[SCAN+rVV10] Pd6Au5Zn (Immm), platinum on the gold site (site 2 of 3), 10% Pt: D(E) averaged from about 0.4 eV below to about 0.4 eV above E_F = 0.725 states/eV per atom
[r²SCAN] Ga4NAs3 (Amm2), neutral interstitial lithium, 32-atom cell: D(E) averaged from about 0.4 eV below to about 0.4 eV above E_F = 0.094 states/eV per atom
[LDA] TiNb2Mo6 (P-1) (remark: doubtful: it includes the strain energy of another functional's geometry): formation energy from the elements = -0.1 eV atom⁻¹
[HSE06] La4Bi3Te (I4/mmm), lead on the bismuth site (site 2 of 2), 16.7% Pb: D(E) averaged from about 0.4 eV below to about 0.4 eV above E_F = 0.206 states/eV per atom
[PBEsol] In3Se2S2 (R3m), phosphorus on the sulfur site (site 1 of 2), 1 in 8: substitution energy = 0.5 eV
[PBEsol] (110) RuIrCu surface (P4/nmm), 7.6 Å film: D(E) averaged from about 0.2 eV below to about 0.2 eV above E_F = 0.976 states/eV per atom
[HSE06] (110) Hf5Te4 surface (I4/m), 22.5 Å film: work function φ = 3.5 eV
[WC] SnHg3S4 (I-42m), indium on the tin site, 1 in 4: calculated gap between the highest occupied and lowest unoccupied levels = 0.000 eV
[PBEsol] (100) LiAuS2 surface (C2/m), 10.1 Å film: surface energy σ = 0.2 J/m2
[HSE12] (110) ordered Mg0.5Hg0.5Se surface (I-42d), 10.6 Å film: calculated direct gap E_g,dir = 2.511 eV
[WC] (001) Ti2TaW2Mo4 surface (C2/m), 20.1 Å film: calculated band-gap energy = 0.0 eV
[HSE06+D3(BJ)] ordered HfSe1.5Te0.5 (Pm), neutral vacant tellurium site, 24-atom cell: calculated max. energy gap near E_F = 1.282 eV, calculated gap between the highest occupied and lowest unoccupied levels = 0.000 eV
[r²SCAN] InGaAsSb (Cm), tellurium on the antimony site (next to 2 Ga and 2 In), 11.1% Te: lattice parameter along the a axis = 16.05 angstrom, b lattice parameter = 4.339 angstrom, unit cell dimension c = 10.34 angstrom, ⟨d⟩ from the doped site to its 4 NNs = 2.816 angstrom, relative change in mean atomic volume = 0.851 %
[N12] (010) Co6Ga5Al surface (Cmmm), 6.0 Å film (remark: doubtful: it includes the strain energy of another functional's geometry): surface energy σ = 1.9 J/m2
[HSEsol] Ni12ZnSb3 (P4/mmm): bulk elastic modulus = 206 GPa
[r²SCAN] Fe15Pd (Pm-3m), neutral antisite palladium on the iron sublattice (site 4 of 4), 32-atom cell, Fe-rich: defect formation energy = 0.2 eV
[HISS+SOC] (001) Ba2PN3 surface (P-1), 18.8 Å film (remark: doubtful: it includes the strain energy of another functional's geometry): surface energy σ = 0.9 J/m2
[HSE06] (110) MoNi2Zn surface (P4/mmm), 7.4 Å film (remark: doubtful: it includes the strain energy of another functional's geometry): surface energy σ = 2.2 J/m2
[HSE06] Cs2SiH6 (Fm-3m): lattice parameter along the a axis = 8.543 angstrom, D_calc = 3.195 g/cm^3, average nearest-neighbor distance ⟨d_NN⟩ = 1.932 angstrom, smallest interatomic separation = 1.608 angstrom
[HSE06] (11-20) PtNi2Cu3 surface (P-6m2), 5.2 Å film (remark: doubtful): net magnetization = 0.3 μB/atom
[LDA] In2AlPAs2 (I-4m2): electron effective mass m* = 0.04 m0
[r²SCAN] ordered SrMg0.25Zn0.75 (Pmm2), hafnium on the strontium site (next to 2 Mg and 5 Zn), 1 in 16: D(E) averaged from about 0.4 eV below to about 0.4 eV above E_F = 0.820 states/eV per atom
[r²SCAN] (10-10) MgAu4CuAl2 surface (R-3m), 6.4 Å film: average nearest-neighbor distance ⟨d_NN⟩ = 2.585 angstrom, film thickness (nucleus to nucleus) = 5.591 angstrom, smallest interatomic separation = 2.497 angstrom
[PBEsol] U3O8 (uranium(V,VI) oxide) (Cmmm), (100) surface plane, 6.9 Å film: surface energy σ = 0.6 J/m2